| crystal | symmetry | case | method | remark | result |
|---|---|---|---|---|---|
| ordered W0.5Mo0.5O3 | Amm2, no. 38 | vacant oxygen site, 4e (0.5, 0.24, 0.34) | HSE | further charges may be stable | (2+/1+) CTL above the VBM 2.19 eV; (2+/1+) CTL below the CBM 0.53 eV |
| 4H-SiC | P63mc, no. 186 | oxygen at the carbon position paired with the oxygen interstitial | HSE | - | (2+/0) CTL above the VBM 0.42 eV; (2+/0) CTL below the CBM 2.72 eV |
| Cu2GaAlSe4 | I-42m | Si on Al's site | r2SCAN with HSE06 band edges | - | (1+/0) CTL above the VBM 1.35 eV; (1+/0) CTL below the CBM 0.02 eV |
| rocksaline MgMoN2 | - | vacant magnesium site | r2SCAN with HSE06 band edges | - | (0/1-) CTL above the VBM 0.03 eV; (0/1-) CTL below the CBM 1.22 eV; (1-/2-) CTL above the VBM 0.10 eV; (1-/2-) CTL below the CBM 1.14 eV |
| Ba4PtTi2O10 | Cmce, no. 64 | fluorine at the oxygen position, Wyckoff position 8f (0, 0.23, 0.35) | HSE | - | (1+/1-) CTL above the VBM 2.51 eV; (1+/1-) CTL below the CBM 1.20 eV |
| Ga4SnS7 | Pc | interstitial H | r2SCAN with HSE06 band edges | - | (1+/1-) CTL above the VBM 1.99 eV; (1+/1-) CTL below the CBM 1.26 eV |
| scheelite HfGeO4 | - | germanium self-interstitial | DD-RSH-CAM | - | (0/1-) CTL above the VBM 5.18 eV; (0/1-) CTL below the CBM 2.45 eV; (1-/2-) CTL above the VBM 5.35 eV; (1-/2-) CTL below the CBM 2.28 eV |
| double perovskite Sr2InNbO6 | P21/c, no. 14 | chromium at the niobium position | r2SCAN with HSE06 band edges | further charges may be stable | (1+/0) CTL above the VBM 1.58 eV; (1+/0) CTL below the CBM 3.69 eV |
| beta-Si3N4 | P63/m, no. 176 | oxygen at the nitrogen position | HSE | the host may rearrange around O_N(-1) | (1+/1-) CTL above the VBM 3.95 eV; (1+/1-) CTL below the CBM 1.83 eV |
| ordered Ge0.75Si0.25O2 | P3221, no. 154 | vacant oxygen site, 6c site (0.19, 0.55, 0.92) | HSE | further charges may be stable | (2+/0) CTL above the VBM 2.19 eV; (2+/0) CTL below the CBM 3.75 eV; (0/1-) CTL above the VBM 5.61 eV; (0/1-) CTL below the CBM 0.33 eV |
| Nb2O2(SO4)3 | Pna21, no. 33 | carbon at the oxygen position, site 4a: 0.21 0.47 0.04 | DD-RSH-CAM | - | (1-/2-) CTL above the VBM 6.46 eV; (1-/2-) CTL below the CBM 0.63 eV |
| MgAl2O4 | Cmcm | interstitial H | r2SCAN with HSE06 band edges | further charges may be stable | (1+/1-) CTL above the VBM 5.31 eV; (1+/1-) CTL below the CBM 1.80 eV |
| beta-Ga2O3 | C2/m | S on O's site next to interstitial Li | HSE | S_O–Li_i(+5) may not be converged | (5+/3+) CTL above the VBM 0.89 eV; (5+/3+) CTL below the CBM 3.30 eV |
| BaCu6Ge2S8 | Pbcm | La on Ba's site | HSE | - | (1+/1-) CTL above the VBM 1.72 eV; (1+/1-) CTL below the CBM 0.37 eV |
| LiNbO3-type LiTaO3 | - | molybdenum at the lithium position | DD-RSH-CAM | - | (2+/1+) CTL above the VBM 5.26 eV; (2+/1+) CTL below the CBM 1.42 eV; (1+/1-) CTL above the VBM 5.46 eV; (1+/1-) CTL below the CBM 1.22 eV |
| wurtzite AlN | P63mc | Ca on Al's site next to a vacancy of Al | PBE0 | Ca_Al–v_Al(+1) can rearrange into a lower defect; the host may rearrange around Ca_Al–v_Al(+1); the host may rearrange around Ca_Al–v_Al(0); Ca_Al–v_Al can rearrange into a lower defect | (1+/0) CTL above the VBM 1.75 eV |
| cubic perovskite CsCaF3 | Pm-3m | S on F's site | HSE | further charges may be stable | (0/1-) CTL above the VBM 4.99 eV; (0/1-) CTL below the CBM 4.25 eV |
| BaCu2SnS4 | P3121 | Ba on Cu's site | r2SCAN with HSE06 band edges | - | (1+/1-) CTL above the VBM 1.25 eV; (1+/1-) CTL below the CBM 0.36 eV |
| WMo3Se2S6 | P-6m2, no. 187 | vacant sulfur site, on the 2g position, fractional coordinates 0, 0, 0.31 | r2SCAN+rVV10 with HSE06 band edges | - | (0/1-) CTL above the VBM 0.85 eV; (0/1-) CTL below the CBM 0.32 eV; (1-/2-) CTL above the VBM 1.00 eV; (1-/2-) CTL below the CBM 0.17 eV |
| GeSi2As3 | C2/m, no. 12 | sulfur at the arsenic position, atomic position 4i: 0.33, 0, 0.33 | r2SCAN+rVV10 with HSE06 band edges | - | (1+/0) CTL above the VBM 1.21 eV; (1+/0) CTL below the CBM 0.04 eV |
| DyPSe3S | P-1, no. 2 | bromine at the selenium position, atomic position 2i: 0.43, 0.26, 0.38 | r2SCAN+rVV10 with HSE06 band edges | 4f levels left out | (1+/0) CTL above the VBM 1.17 eV; (1+/0) CTL below the CBM 0.95 eV; (0/1-) CTL above the VBM 1.36 eV; (0/1-) CTL below the CBM 0.77 eV |
| HfI4 | C2/c | interstitial H | r2SCAN+rVV10 with HSE06 band edges | - | (1+/1-) CTL above the VBM 1.43 eV; (1+/1-) CTL below the CBM 1.44 eV |
| MgZrN2 | I41/amd, no. 141 | aluminum at the zirconium position | r2SCAN with HSE06 band edges | - | (0/1-) CTL above the VBM 0.00 eV; (0/1-) CTL below the CBM 1.59 eV |
| Y3ScO6 | Ia-3, no. 206 | nickel at the scandium position | r2SCAN with HSE06 band edges | - | (1-/2-) CTL above the VBM 4.63 eV; (1-/2-) CTL below the CBM 0.74 eV; (2-/3-) CTL above the VBM 5.12 eV; (2-/3-) CTL below the CBM 0.25 eV |
| SrIn2Se4 | Fddd, no. 70 | nitrogen at the selenium position, Wyckoff site 32h, x = 0.01, y = 0.0, z = 0.16 | HSE | - | (0/1-) CTL above the VBM 0.94 eV; (0/1-) CTL below the CBM 1.61 eV |
| DyMoO4Cl | C2/m, no. 12 | molybdenum-on-dysprosium antisite defect | r2SCAN with HSE06 band edges | 4f levels left out | (3+/2+) CTL above the VBM 0.58 eV; (3+/2+) CTL below the CBM 3.22 eV; (2+/1+) CTL above the VBM 1.34 eV; (2+/1+) CTL below the CBM 2.46 eV; (1+/0) CTL above the VBM 1.72 eV; (1+/0) CTL below the CBM 2.08 eV |
| La3Cu3Sb4 | I-43d, no. 220 | magnesium at the lanthanum position | HSE | - | (0/1-) CTL above the VBM 0.02 eV; (0/1-) CTL below the CBM 0.51 eV |
| Cu2CdSnTe3S | Cm, no. 8 | magnesium at the copper position | HSE | - | (1+/0) CTL above the VBM 0.71 eV; (1+/0) CTL below the CBM 0.02 eV |
| Cu2In2Te3S | C2, no. 5 | vacant copper site | DD-RSH-CAM | - | (0/1-) CTL above the VBM 0.03 eV; (0/1-) CTL below the CBM 1.21 eV |
| monoclinic ZrO2 | P21/c | Y on Zr's site next to interstitial F | r²SCAN | Y_Zr–F_i(0) can rearrange into a lower defect; the host may rearrange around Y_Zr–F_i(0); Y_Zr–F_i can rearrange into a lower defect | (0/2-) CTL above the VBM 1.02 eV |
| CuIn3P2Te2 | P-4m2, no. 115 | carbon at the phosphorus position | r2SCAN+rVV10 with HSE06 band edges | - | (0/1-) CTL above the VBM 0.04 eV; (0/1-) CTL below the CBM 0.76 eV |
| Ag4SiO4 | P42/n | interstitial O | HSE | - | (1+/0) CTL above the VBM 0.32 eV; (1+/0) CTL below the CBM 1.53 eV; (0/1-) CTL above the VBM 1.29 eV; (0/1-) CTL below the CBM 0.56 eV |